With r²SCAN, we obtain for Li2BaAl2Ge2 in R-3m an interband imaginary permittivity ε″ at 0.5 eV of 0.80, an interband imaginary permittivity ε″ at 0.75 eV of 5.2, an interband imaginary permittivity ε″ at 1 eV of 13, an interband imaginary permittivity ε″ at 1.25 eV of 12, an interband imaginary permittivity ε″ at 1.5 eV of 12 and an interband imaginary permittivity ε″ at 2 eV of 26.
With r²SCAN+rVV10, we obtain for Sr2BiTe in Cmcm an interband imaginary permittivity ε″ at 0.5 eV of 2.0, an interband imaginary permittivity ε″ at 0.75 eV of 1.9, an interband imaginary permittivity ε″ at 1 eV of 0.49, an interband imaginary permittivity ε″ at 1.25 eV of 1.7, an interband imaginary permittivity ε″ at 1.5 eV of 2.8 and an interband imaginary permittivity ε″ at 2 eV of 6.5.
With r²SCAN, we obtain for Rh₄SnY in #216 an interband imaginary permittivity ε″ at 3 eV of 12 and an interband imaginary permittivity ε″ at 5 eV of 9.4.
With r²SCAN, we obtain for BaCu5Al2 in Immm an interband imaginary permittivity ε″ at 3 eV of 7.1 and an interband imaginary permittivity ε″ at 5 eV of 5.7.
With r²SCAN, we obtain for C₂InSc₄Sn in #187 an interband imaginary permittivity ε″ at 0.5 eV of 15, an interband imaginary permittivity ε″ at 0.75 eV of 16, an interband imaginary permittivity ε″ at 1 eV of 25, an interband imaginary permittivity ε″ at 1.25 eV of 20, an interband imaginary permittivity ε″ at 1.5 eV of 18 and an interband imaginary permittivity ε″ at 2 eV of 14.
With r²SCAN, we obtain for Cu2AgAu in Fm-3m an interband imaginary permittivity ε″ at 0.5 eV of 64, an interband imaginary permittivity ε″ at 0.75 eV of 14, an interband imaginary permittivity ε″ at 1 eV of 5.1, an interband imaginary permittivity ε″ at 1.25 eV of 2.4, an interband imaginary permittivity ε″ at 1.5 eV of 1.5 and an interband imaginary permittivity ε″ at 2 eV of 4.8.
Calculations on GaLaNNi in #129 with r²SCAN yield an interband imaginary permittivity ε″ at 0.5 eV of 14, an interband imaginary permittivity ε″ at 0.75 eV of 17, an interband imaginary permittivity ε″ at 1 eV of 14, an interband imaginary permittivity ε″ at 1.25 eV of 7.8, an interband imaginary permittivity ε″ at 1.5 eV of 6.5 and an interband imaginary permittivity ε″ at 2 eV of 7.9.
Calculations on C₂InSeTi₄ in #187 with r²SCAN yield an interband imaginary permittivity ε″ at 3 eV of 11 and an interband imaginary permittivity ε″ at 5 eV of 12.
Calculations on Au₃Ca₃Sn₂ in #63 with r²SCAN yield an interband imaginary permittivity ε″ at 0.5 eV of 63, an interband imaginary permittivity ε″ at 0.75 eV of 41, an interband imaginary permittivity ε″ at 1 eV of 24, an interband imaginary permittivity ε″ at 1.25 eV of 19, an interband imaginary permittivity ε″ at 1.5 eV of 21 and an interband imaginary permittivity ε″ at 2 eV of 16.
Calculations on Ir₂MnTi in #123 with r²SCAN yield an interband imaginary permittivity ε″ at 0.5 eV of 36, an interband imaginary permittivity ε″ at 0.75 eV of 28, an interband imaginary permittivity ε″ at 1 eV of 29, an interband imaginary permittivity ε″ at 1.25 eV of 30, an interband imaginary permittivity ε″ at 1.5 eV of 30 and an interband imaginary permittivity ε″ at 2 eV of 34.
With r²SCAN, we obtain for Os₃Pa₂Si in #166 an interband imaginary permittivity ε″ at 3 eV of 22 and an interband imaginary permittivity ε″ at 5 eV of 12.
Calculations on In₆LaPd₄ in #121 with r²SCAN yield an interband imaginary permittivity ε″ at 0.5 eV of 37, an interband imaginary permittivity ε″ at 0.75 eV of 34, an interband imaginary permittivity ε″ at 1 eV of 42, an interband imaginary permittivity ε″ at 1.25 eV of 33, an interband imaginary permittivity ε″ at 1.5 eV of 24 and an interband imaginary permittivity ε″ at 2 eV of 26.